First-principles data

monoclinic stannous chloride (SnCl2) [C2/m, No. 12], (100) plane strained biaxially by +2.4%; r²SCAN+rVV10; maximum first-shell Cl–neighbour separation r_max 2.913 Å; out-of-plane strain normal to (100) -4.143 %
triclinic H2SeCl [P1, No. 1], at p = 2 GPa; rVV10; maximum first-shell Cl–neighbour separation r_max 1.339 Å; ΔV/V0 -12.94 %
LuMoO4Cl [P-1], +2% biaxial strain in the (001) plane; r²SCAN; maximum first-shell Cl–neighbour separation r_max 2.691 Å; out-of-plane strain normal to (001) -1.722 %
monoclinic LuFCl2 [C2/c, No. 15], at p = 16 GPa; r²SCAN; maximum first-shell Cl–neighbour separation r_max 3.252 Å; ΔV/V0 -15.56 %
monoclinic thionyl dichloride (SOCl2) [P2_1/m, No. 11], at p = 2 GPa; r²SCAN+D3(BJ); maximum first-shell Cl–neighbour separation r_max 2.106 Å; ΔV/V0 -13.94 %
monoclinic Rb4HClBr2 [P2/m, No. 10], [001] axis strained uniaxially by -2%; HSE; maximum first-shell Cl–neighbour separation r_max 3.306 Å; mean strain normal to the load axis 0.612 %
triclinic CsVOBrCl3 [P1, No. 1], (100) plane strained biaxially by +1%; r²SCAN; maximum first-shell Cl–neighbour separation r_max 2.293 Å; out-of-plane strain normal to (100) -1.012 %
triclinic PdS2Cl6 [P-1, No. 2], at p = 1 GPa; HSE06+D3; maximum first-shell Cl–neighbour separation r_max 2.295 Å; ΔV/V0 -7.681 %
SnCl3Br [Pmn21]; HSE06+D3; maximum first-shell Cl–neighbour separation r_max 2.295 Å
Na2AgCl3 [Immm], +2% biaxial strain in the (001) plane; HSE; maximum first-shell Cl–neighbour separation r_max 2.871 Å; out-of-plane strain normal to (001) -1.724 %
AsFCl2 [Cm], at 3 GPa; rVV10; maximum first-shell Cl–neighbour separation r_max 2.266 Å; ΔV/V0 -14.32 %
Cl [P21/c], at 4.5 GPa; r²SCAN+D3(BJ); maximum first-shell Cl–neighbour separation r_max 2.019 Å; ΔV/V0 -20.87 %
monoclinic Sr4As2ClBr [P2/m, No. 10], (100) plane strained biaxially by +1%; r²SCAN; maximum first-shell Cl–neighbour separation r_max 3.325 Å; out-of-plane strain normal to (100) -0.859 %
monoclinic ordered BCl0.5Br2.5 [Pm, No. 6], at p = 8 GPa; HSE06+D3; maximum first-shell Cl–neighbour separation r_max 1.716 Å; ΔV/V0 -37.15 %
Pb2Sb2O4BrCl [Amm2], +0.8% uniaxial strain along [001]; r²SCAN; maximum first-shell Cl–neighbour separation r_max 3.787 Å; mean strain normal to the load axis -0.153 %
triclinic SnPbCl4 [P-1, No. 2]; r²SCAN; maximum first-shell Cl–neighbour separation r_max 3.408 Å